DFT results

r²SCAN predicts that an O atom (bonded to 4 In; 3.12 Å from the defect) at interstitial H (charge -1; as a hydroxyl; nearest metals Ga at 2.4 Å, In at 2.5 Å, In at 2.6 Å, Ga at 2.9 Å and In at 3.1 Å) in amorphous In-Ga-Zn oxide (In:Ga:Zn = 3:1:1) (remark: not checked against measurements; a learned potential made the glass; it may ionize in a larger cell; metals trap two of the electrons, and in HSE06 such forms are almost never as stable as charge +1; includes a lasting rearrangement of the glass; without the cell's charged background, about 0.2 eV higher per unit of positive charge; with the core hole its sign may differ) has an initial-state O 1s core-level shift (CLS) from the mean O binding energy in the defect-free film of 0.41 eV and a defect-induced initial-state shift in the O 1s binding energy of the same atom of 0.17 eV.

r2SCAN+rVV10//rev-vdW-DF2 predicts that CH3OH adsorbed on Mo(321) precovered with 6.3 Br per nm² (1.11 nm² cell) (remark: the same calculation in rev-vdW-DF2 missed its lab check on clean surfaces) has an adsorption energy ΔE_ads (exothermic negative) of -0.95 eV and a change in adsorption energy relative to the clean surface (positive = weaker binding) of 0.25 eV.